Computed values

A gain peak (mostly the O-H stretch of OH bonded to Ir and Si) in the infrared difference spectrum (after less before, reacting groups only, field normal to the surface, 20 cm-1 line width) of the step O-H* + Ir(EtCp)(cod) → O-Ir(cod)* + EtCpH (cod = 1,5-cyclooctadiene) on hydroxylated α-cristobalite SiO2(101) (single silanols, 4.9 OH/nm²) (simulation cell of 1.6 nm²) was studied in r2SCAN+rVV10 (remark: not checked against measurements; the product may have lower forms), where its IR intensity increase ΔI per cell, as one line of the same peak height equals 17 km/mol.